Computed values

According to DFT (r2SCAN), AuInSnS3 (space group Cmcm) has an avg. Bader vol. (Au) of 25.0 Å^3, an avg. Bader vol. (In) of 15.3 Å^3, an avg. Bader vol. (Sn) of 21.7 Å^3 and an avg. Bader vol. (S) of 25.7 Å^3.
At the DFT (r2SCAN) level, tetragonal SrMgInGe2 (space group No. 119) shows an avg. Bader vol. (Sr) of 20.6 Å^3, an avg. Bader vol. (Mg) of 7.1 Å^3, an avg. Bader vol. (In) of 28.2 Å^3 and an avg. Bader vol. (Ge) of 32.6 Å^3.
At the DFT (r2SCAN) level, tetragonal LuNi2B2C (space group No. 139) shows an avg. Bader vol. (Lu) of 12.6 Å^3, an avg. Bader vol. (Ni) of 11.6 Å^3, an avg. Bader vol. (B) of 6.4 Å^3 and an avg. Bader vol. (C) of 13.7 Å^3.
According to DFT (r2SCAN), orthorhombic Zr2GaSi (space group No. 38) has an avg. Bader vol. (Zr) of 15.7 Å^3, an avg. Bader vol. (Ga) of 20.2 Å^3 and an avg. Bader vol. (Si) of 22.1 Å^3.
At the r²SCAN+rVV10 level, monoclinic HgN3 (space group No. 14) shows an avg. Bader vol. (Hg) of 24.2 Å^3 and an avg. Bader vol. (N) of 13.0 Å^3.
At the r²SCAN+U level, monoclinic MnPtAsO6 (space group No. 15) shows an avg. Bader vol. (Mn) of 8.5 Å^3, an avg. Bader vol. (Pt) of 12.0 Å^3, an avg. Bader vol. (As) of 5.9 Å^3 and an avg. Bader vol. (O) of 11.0 Å^3.
According to DFT (r2SCAN), orthorhombic CaTa2O6 has an avg. Bader vol. (Ca) of 11.7 Å^3, an avg. Bader vol. (Ta) of 9.1 Å^3 and an avg. Bader vol. (O) of 13.6 Å^3.
According to DFT (r2SCAN), Cu3Al2Se6 (space group I-42d) has an avg. Bader vol. (Cu) of 14.4 Å^3, an avg. Bader vol. (Al) of 6.5 Å^3 and an avg. Bader vol. (Se) of 31.4 Å^3.
At the DFT (r2SCAN) level, orthorhombic Ni5Zn3 (space group No. 65) shows an avg. Bader vol. (Ni) of 11.5 Å^3 and an avg. Bader vol. (Zn) of 10.9 Å^3.
According to DFT (r2SCAN), orthorhombic VIr (space group No. 65) has an avg. Bader vol. (V) of 9.0 Å^3 and an avg. Bader vol. (Ir) of 18.4 Å^3.
According to DFT (r2SCAN), tetragonal MoCrCo2 (space group No. 123) has an avg. Bader vol. (Mo) of 14.2 Å^3, an avg. Bader vol. (Cr) of 10.4 Å^3 and an avg. Bader vol. (Co) of 12.2 Å^3.
At the DFT (r2SCAN) level, tetragonal ordered LaNi2Ge1.5Si0.5 (space group No. 115) shows an avg. Bader vol. (La) of 20.2 Å^3, an avg. Bader vol. (Ni) of 14.6 Å^3, an avg. Bader vol. (Ge) of 17.9 Å^3 and an avg. Bader vol. (Si) of 15.9 Å^3.
According to DFT (r2SCAN), orthorhombic SrPd5Au7 (space group No. 44) has an avg. Bader vol. (Sr) of 17.4 Å^3, an avg. Bader vol. (Pd) of 16.0 Å^3 and an avg. Bader vol. (Au) of 19.7 Å^3.
According to r²SCAN+rVV10, SrLaAuSe3 (space group Pnma) has an avg. Bader vol. (Sr) of 19.6 Å^3, an avg. Bader vol. (La) of 21.1 Å^3, an avg. Bader vol. (Au) of 24.3 Å^3 and an avg. Bader vol. (Se) of 32.0 Å^3.
At the r²SCAN+U level, monoclinic LiBaTiF6 (space group No. 15) shows an avg. Bader vol. (Li) of 2.9 Å^3, an avg. Bader vol. (Ba) of 26.0 Å^3, an avg. Bader vol. (Ti) of 8.0 Å^3 and an avg. Bader vol. (F) of 16.2 Å^3.
According to DFT (r2SCAN), monoclinic SrAg11Zn (space group No. 12) has an avg. Bader vol. (Sr) of 19.2 Å^3, an avg. Bader vol. (Ag) of 19.4 Å^3 and an avg. Bader vol. (Zn) of 14.4 Å^3.
At the DFT (r2SCAN) level, monoclinic Y2Au3Ga2 (space group No. 12) shows an avg. Bader vol. (Y) of 15.8 Å^3, an avg. Bader vol. (Au) of 24.3 Å^3 and an avg. Bader vol. (Ga) of 17.8 Å^3.
At the r²SCAN+rVV10 level, BaNiO3-type BaTiSe3 shows an avg. Bader vol. (Ba) of 27.3 Å^3, an avg. Bader vol. (Ti) of 9.4 Å^3 and an avg. Bader vol. (Se) of 30.6 Å^3.
At the DFT (r2SCAN) level, tetragonal Sc2RhIr (space group No. 123) shows an avg. Bader vol. (Sc) of 9.7 Å^3, an avg. Bader vol. (Rh) of 22.5 Å^3 and an avg. Bader vol. (Ir) of 24.2 Å^3.
At the r²SCAN+rVV10 level, triclinic C15H15NO4 (space group No. 2) shows an avg. Bader vol. (C) of 9.5 Å^3, an avg. Bader vol. (H) of 6.2 Å^3, an avg. Bader vol. (O) of 15.2 Å^3 and an avg. Bader vol. (N) of 14.5 Å^3.
At the DFT (r2SCAN) level, tetragonal Ba2Rh3IrSb4 (space group No. 115) shows an avg. Bader vol. (Ba) of 24.6 Å^3, an avg. Bader vol. (Rh) of 21.7 Å^3, an avg. Bader vol. (Ir) of 24.5 Å^3 and an avg. Bader vol. (Sb) of 23.3 Å^3.
At the r²SCAN+U level, monoclinic Li4FeAlO6 (space group No. 5) shows an avg. Bader vol. (Li) of 2.8 Å^3, an avg. Bader vol. (Fe) of 6.2 Å^3, an avg. Bader vol. (Al) of 3.1 Å^3 and an avg. Bader vol. (O) of 12.8 Å^3.
At the DFT (r2SCAN) level, ScCoPtSn (space group F-43m) shows an avg. Bader vol. (Sc) of 10.1 Å^3, an avg. Bader vol. (Co) of 14.7 Å^3, an avg. Bader vol. (Pt) of 23.4 Å^3 and an avg. Bader vol. (Sn) of 18.3 Å^3.
At the r²SCAN+rVV10 level, monoclinic Rb3Ca2PaS6 (space group No. 12) shows an avg. Bader vol. (Rb) of 27.5 Å^3, an avg. Bader vol. (Ca) of 13.6 Å^3, an avg. Bader vol. (Pa) of 18.8 Å^3 and an avg. Bader vol. (S) of 33.8 Å^3.
According to DFT (r2SCAN), tetragonal ErNi10Si2 (space group No. 129) has an avg. Bader vol. (Er) of 13.6 Å^3, an avg. Bader vol. (Ni) of 11.5 Å^3 and an avg. Bader vol. (Si) of 10.8 Å^3.
At the DFT (r2SCAN) level, monoclinic Sc3Ni2Zn4 (space group No. 12) shows an avg. Bader vol. (Sc) of 11.4 Å^3, an avg. Bader vol. (Ni) of 18.7 Å^3 and an avg. Bader vol. (Zn) of 17.9 Å^3.
According to DFT (r2SCAN), hexagonal Ba2NiCuAs2 (space group No. 187) has an avg. Bader vol. (Ba) of 26.7 Å^3, an avg. Bader vol. (Ni) of 18.5 Å^3, an avg. Bader vol. (Cu) of 18.2 Å^3 and an avg. Bader vol. (As) of 28.5 Å^3.
At the DFT (r2SCAN) level, Ba4Ir3O10 (space group P21/c) shows an avg. Bader vol. (Ba) of 22.9 Å^3, an avg. Bader vol. (Ir) of 11.9 Å^3 and an avg. Bader vol. (O) of 12.8 Å^3.
According to r²SCAN+U, triclinic Ti6VO12 (space group No. 2) has an avg. Bader vol. (Ti) of 7.6 Å^3, an avg. Bader vol. (V) of 8.0 Å^3 and an avg. Bader vol. (O) of 11.7 Å^3.
According to DFT (r2SCAN), orthorhombic LuPt2Be (space group No. 63) has an avg. Bader vol. (Lu) of 13.9 Å^3, an avg. Bader vol. (Pt) of 24.8 Å^3 and an avg. Bader vol. (Be) of 2.1 Å^3.
According to DFT (r2SCAN), gamma-Cu3Sn (space group Fm-3m) has an avg. Bader vol. (Cu) of 12.8 Å^3 and an avg. Bader vol. (Sn) of 18.0 Å^3.
At the r²SCAN+rVV10 level, Cs3RbCl4 (space group Cmmm) shows an avg. Bader vol. (Cs) of 39.6 Å^3, an avg. Bader vol. (Rb) of 30.0 Å^3 and an avg. Bader vol. (Cl) of 39.8 Å^3.